First-principles data

CuGe<sub>4</sub>Se<sub>3</sub>Te<sub>2</sub> (I4mm, tetragonal); r²SCAN+rVV10; density of states N(E) averaged over approximately E<sub>F</sub> ± 0.2 eV: 0.387 states/eV per atom
TeSe (P6<sub>3</sub>/mmc, hexagonal); r²SCAN-L; density of states N(E) averaged over approximately E<sub>F</sub> ± 0.2 eV: 0.616 states/eV per atom; mean Fermi velocity ⟨v<sub>F</sub>⟩: 6.204 10⁵ m/s; E − E(P1): 272.7 meV atom⁻¹
Ni<sub>5</sub>Ag<sub>3</sub> (Fmmm, orthorhombic); DFT (LDA); density of states N(E) averaged over approximately E<sub>F</sub> ± 0.2 eV: 1.517 states/eV per atom; spin polarization near the Fermi level: -66.87 %; largest local spin magnetic moment μ<sub>spin</sub>: 0.490 μB
PtPd<sub>5</sub>As (P4/mmm, tetragonal), -0.75% biaxial strain parallel to (001); DFT-PBEsol; density of states N(E) averaged over approximately E<sub>F</sub> ± 0.2 eV: 0.704 states/eV per atom; strain energy E<sub>s</sub>: 1.305 meV atom⁻¹; ⟨σ<sub>∥</sub>⟩ (tension positive): -1.742 GPa
Mg<sub>4</sub>Rh<sub>2</sub>IrAu (R-3m, rhombohedral); DFT-HSE06; density of states N(E) averaged over approximately E<sub>F</sub> ± 0.2 eV: 0.295 states/eV per atom
Mg<sub>3</sub>Pd<sub>4</sub>Ga<sub>2</sub> (P-3m1, trigonal), +2.4% biaxial strain parallel to (0001); HSE12; density of states N(E) averaged over approximately E<sub>F</sub> ± 0.2 eV: 0.276 states/eV per atom; ⟨σ<sub>∥</sub>⟩ (tension positive): 4.636 GPa
CrCo7 (P4/mmm), -3% biaxial strain in the (001) plane; DFT-PBEsol (remark: doubtful); density of states N(E) averaged over approximately E<sub>F</sub> ± 0.2 eV: 1.254 states/eV per atom; spin polarization near the Fermi level: -42.84 %; largest local spin magnetic moment μ<sub>spin</sub>: 1.554 μB; strain energy E<sub>s</sub>: 19.00 meV atom⁻¹; ⟨σ<sub>∥</sub>⟩ (tension positive): -10.13 GPa
Ru<sub>2</sub>AlB<sub>2</sub> (Cmmm, orthorhombic); DFT-PBEsol; density of states N(E) averaged over approximately E<sub>F</sub> ± 0.2 eV: 0.334 states/eV per atom